DFT results

Rh7Al (Fm-3m, No. 225), Rh-site Cu (CuRh) (next to 2 Al and 10 Rh), substitution level 1/28
functional: r²SCAN
remark: doubtful
substitution energy: 0.38 eV

gamma′-TaCo3, Ta-site Pt (PtTa), substitution level 1/8
functional: r²SCAN
substitution energy: 0.58 eV

C15 NbCr2, Nb-site Ag (AgNb), substitution level 1/8
functional: rev-vdW-DF2
remark: doubtful: it includes the strain energy of another functional's geometry
substitution energy: 1.44 eV

SnGe3O8 (P2/m), Cl substituting for O (site 3 of 4), 1 in 32
functional: r²SCAN
substitution energy: 4.94 eV

CaCu2O4 (Pmna, No. 53), Cu-site Hg (HgCu), substitution level 1/8
functional: GGA-PBEsol
remark: doubtful: two programs disagree under PBEsol
substitution energy: 1.78 eV

Y2IrSi2 (C2/m), Ag substituting for Ir, 1 in 6
functional: GGA-PBEsol
substitution energy: 1.69 eV

BaCaAs2 (P-6m2, No. 187), As-site Si (SiAs), substitution level 1/16
functional: MACE-MPA-0 (machine-learned potential)
substitution energy: 1.66 eV

rock-salt YP (Fm-3m, No. 225), P-site Te (TeP), substitution level 1/16
functional: LDA
remark: doubtful: it includes the strain energy of another functional's geometry
substitution energy: 0.22 eV

TiAl3-type Pd3In, In-site Tl (TlIn), substitution level 1/8
functional: PET-MAD-S 1.6 (machine-learned potential)
substitution energy: 0.96 eV

Sr2FeNbO6 (Fm-3m, No. 225), Fe-site Ge (GeFe), substitution level 1/4
functional: GGA-PBEsol
remark: doubtful
substitution energy: -1.03 eV

kesterite Cu2ZnSnSe4 (I-4, No. 82), Sn-site Ga (GaSn), substitution level 1/4
functional: r²SCAN
substitution energy: -0.63 eV

Ti3CN2 (P2_1/m, No. 11), C-site Si (SiC), substitution level 1/4
functional: r2SCAN+D3(BJ)-ATM+SOC
substitution energy: 4.79 eV

Ga2AlPAs2 (Cm, No. 8), As-site Sb (SbAs), substitution level 1/10
functional: GGA-PBEsol
remark: doubtful: it relaxed to a cell whose proportions differ from the given one's by over 8%
substitution energy: 0.68 eV

gamma-TiAl (P4/mmm, No. 123), Al-site Cu (CuAl), substitution level 1/16
functional: HSE
remark: doubtful: it includes the strain energy of another functional's geometry
substitution energy: 1.00 eV

Pd5Au4Ag2 (P-1, No. 2), Ag-site Cu (CuAg), substitution level 1/6
functional: LDA
remark: doubtful: it includes the strain energy of another functional's geometry
substitution energy: 0.07 eV

Ga2Al4AsSb5 (Pmm2, No. 25), Ga-site Ge (GeGa), substitution level 1/8
functional: GGA-PBEsol
remark: doubtful
substitution energy: 0.97 eV

Mg5P8 (C2/m, No. 12), Mg-site Sc (ScMg) (site 3 of 3), substitution level 1/10
functional: LDA
remark: doubtful: it includes the strain energy of another functional's geometry
substitution energy: -1.29 eV

tetragonal SiS2 (I-42d, No. 122), Si-site Cr (CrSi), substitution level 1/8
functional: rSCAN
remark: doubtful: it includes the strain energy of another functional's geometry
substitution energy: 2.08 eV

TiMn3Ir2Al2 (P-4m2), V substituting for Ti, 1 in 4
functional: MACE-MPA-0 (machine-learned potential)
substitution energy: 0.60 eV

C54 TiSi2 (Fddd, No. 70), Si-site Be (BeSi), substitution level 1/24
functional: HSE
substitution energy: 1.27 eV

NbSnS3Se (P3m1, No. 156), Sn-site Bi (BiSn) (next to 6 S), substitution level 1/6
functional: rVV10
substitution energy: 1.27 eV

SrMnF6 (R-3m, No. 166), F-site O (OF), substitution level 1/24
functional: SOGGA
remark: doubtful: it includes the strain energy of another functional's geometry
substitution energy: 2.78 eV

YRuSn3 (I4mm, No. 107), Y-site Ta (TaY), substitution level 1/5
functional: r²SCAN
substitution energy: 4.54 eV

CdZn5S3Se3 (Cm), B substituting for Zn (site 3 of 5), 1 in 15
functional: PBEsol+D3(BJ)
remark: doubtful: it includes the strain energy of another functional's geometry
substitution energy: 2.70 eV

Au3Cu (Pm-3m, No. 221), Au-site Zn (ZnAu), substitution level 1/24
functional: PET-OMat-S (machine-learned potential)
substitution energy: -0.43 eV

Ge2N2O (Cm), Li substituting for Ge, 1 in 12
functional: r2SCAN+D3(BJ)-ATM
remark: doubtful: it includes the strain energy of another functional's geometry
substitution energy: 5.21 eV

chalcopyrite AgAlTe2, Ag-site P (PAg), substitution level 1/8
functional: GGA-PBEsol
substitution energy: 2.14 eV

chalcopyrite CuAlSe2 (I-42d), Ag substituting for Al, 1 in 8
functional: r2SCAN+D3(BJ)-ATM
remark: doubtful: it includes the strain energy of another functional's geometry
substitution energy: 2.67 eV

PdCoO2 delafossite, Co-site Ti (TiCo), substitution level 1/7
functional: r²SCAN
substitution energy: -4.51 eV

Sn2SSe3 (P3m1, No. 156), Sn-site Al (AlSn) (site 1 of 4), substitution level 1/12
functional: r2SCAN+D3(BJ)
substitution energy: -0.32 eV

Ge2STe (Pmc2_1, No. 26), Ge-site Ga (GaGe) (next to 1 S), substitution level 1/16
functional: r²SCAN
remark: doubtful: it includes the strain energy of another functional's geometry
substitution energy: -0.01 eV

MgAgZn2 (I4/mmm, No. 139), Zn-site Al (AlZn), substitution level 1/16
functional: HSE
substitution energy: 0.21 eV